Within r2SCAN+rVV10, C17H14ClNO2 (space group No. 2) is found to have an energy above hull (E_hull) of 291 meV/atom, a cohesive energy per atom of 5.08 eV per atom and a volumetric mass density of 1.47 g/cc.